According to B3PW91, GaAl2As3 (space group Imm2) (at 3 GPa) has a theoretical energy band gap of 2.4 eV.